gaseous Co(SiCl3), name: (trichlorosilyl)cobalt
functional: ωB97M-V without VV10//ωB97X-D3(BJ)
dipole moment: 6.21 D

gaseous HfF4(py), py: pyridine
functional: PBE0-D3(BJ)
dipole moment: 7.66 D
HOMO energy: -8.70 eV
calculated HOMO-LUMO gap: 6.55 eV
zero-point energy: 260.8 kJ/mol
standard entropy at 298 K: 463 J/(mol K)
harmonic wavenumber of the strongest infrared band: 612 cm-1

gaseous Zr(CH2tBu)(NMe2)3
functional: PBE0-D3(BJ)
dipole moment: 1.76 D
HOMO energy: -5.92 eV
calculated HOMO-LUMO gap: 5.58 eV
zero-point energy: 1027.8 kJ/mol
standard entropy at 298 K: 666 J/(mol K)
harmonic wavenumber of the strongest infrared band: 2968 cm-1

gaseous POF, name: fluorooxophosphorus
functional: ωB97M-V without VV10//ωB97X-D3(BJ)
dipole moment: 2.11 D

gaseous Si(NCO)3, name: tris(isocyanato)silicon
functional: ωB97M-V without VV10//ωB97X-D3(BJ)
dipole moment: 0.72 D

gaseous GeCl3(OEt), name: trichloro(ethoxy)germane
functional: ωB97M-V without VV10//ωB97X-D3(BJ)
dipole moment: 1.87 D

gaseous ZrI2, name: zirconium diiodide
functional: ωB97M-V without VV10//ωB97X-D3(BJ)
dipole moment: 1.31 D

F–Cd pair (neutral atoms, isolated), lowest electronic state found, positive if the Cd end is positive
functional: scalar-relativistic r2SCAN
dipole moment (0.5 Å apart): -0.81 D
dipole moment (0.6 Å apart): -1.16 D
dipole moment (0.7 Å apart): -1.66 D
dipole moment (0.8 Å apart): -1.89 D
dipole moment (0.9 Å apart): -1.81 D
dipole moment (1 Å apart): -1.48 D

gaseous Zn(OH)(Me-amd), name: (N,N'-dimethylacetamidinato)(hydroxo)zinc
functional: ωB97M-V without VV10//ωB97X-D3(BJ)
dipole moment: 4.34 D

Co–Ag pair (neutral atoms, isolated), lowest electronic state found, positive if the Ag end is positive
functional: scalar-relativistic r2SCAN
dipole moment (0.7 Å apart): 1.26 D
dipole moment (0.8 Å apart): 1.18 D
dipole moment (0.9 Å apart): 1.39 D
dipole moment (1 Å apart): 0.86 D
dipole moment (1.1 Å apart): 0.56 D
dipole moment (1.2 Å apart): 0.54 D

gaseous TaF(OH), name: fluoro(hydroxo)tantalum
functional: ωB97M-V without VV10//ωB97X-D3(BJ)
remark: a ground state's spin is unsure
dipole moment: 2.69 D

gaseous Pt(CH2CHCH2)(SiH3)
functional: ωB97X-D3(BJ)
dipole moment: 4.22 D